Simulation summary

We ran PBEsol on InCu₇O₄ (C2/m) (remark: doubtful: the gap is so narrow that the bands may be inverted) and found that its electron effective mass is 0.16 m_e.
When LaYO₃ (P3m1) is calculated with PBE, the elastic constant C33 is 141.1 GPa, the elastic constant C44 is 62.38 GPa, the Poisson's ratio (Hill average) is 0.383, the longitudinal speed of sound in a polycrystal is 5.184 km/s, the transverse speed of sound in a polycrystal is 2.261 km/s and the elastic Debye temperature is 306.8 K.
We ran LDA on MnTi2SnO6 (R3) and found that its magnetic moment is 0.5 μB/atom.
When Cr₃SnAs₇ (P-1) is calculated with PBE, the lattice constant a is 6.691 Å, the lattice constant b is 6.817 Å and the lattice constant c is 11.20 Å.
We ran r2SCAN on Si₃As₃N (P6₃/m) (-1.5% (0001) biaxial strain) and found that its energy relative to the unstrained cell is 3.871 meV/atom and its mean in-plane stress, positive in tension is -1.992 GPa.
When TaWS₂Se₂ (P3m1) (-1.5% (0001) biaxial strain) is calculated with rSCAN, the density of states within about 0.2 eV of the Fermi level is 0.409 states/eV per atom.
We ran PBEsol on Al₄NP₂Sb (P-4m2) (remark: doubtful: the gap is so narrow that the bands may be crossed or inverted) and found that its calculated band gap is 0.1 eV.
When Si₂GeSn (Pmm2) ([100]–[001] shear strain: +1.5%) is calculated with PBEsol, the lowest optical phonon at the zone centre (negative if imaginary) is 71.81 cm⁻¹.